Computed values

Q: What does r2SCAN give for K2PdCl4 (P4/mmm)?
A: The electron effective mass is 1.07 m0.